Q: What does DD-PBE0 on HSE06 geometries give for a zirconium–beryllium defect pair (Zr_Ga–Be_Ga) in β-gallium oxide (charge +1, spin 1/2, on the Ga site with 4 O at a mean 1.84 Å and the Ga site with 6 O at a mean 2.00 Å, about C1 symmetry, nucleus: Ga with 6 O at 1.91 to 2.11 Å, 2.11 Å from the atom with the most spin) (remark: the isotropic part lacks core polarization)?
A: The isotropic ⁶⁹Ga hyperfine coupling a is -44.8 MHz and the axial ⁶⁹Ga hyperfine coupling b (A∥ = a + 2b) is -0.80 MHz.

Task: estimate the r2SCAN on HSE06 geometries result for a lithium–aluminum defect pair (Li_Ga–Al_Ga) in hexagonal gallium nitride (charge -1, spin 1/2, about C1 symmetry, nucleus: Ga with 4 N at 1.93 to 1.97 Å, 1.94 Å from the atom with the most spin) (remark: the isotropic part lacks core polarization; in a test radical the isotropic part was over 25% off the all-electron value).
Answer: isotropic ⁶⁹Ga hyperfine coupling a -92.2 MHz and axial ⁶⁹Ga hyperfine coupling b (A∥ = a + 2b) -0.22 MHz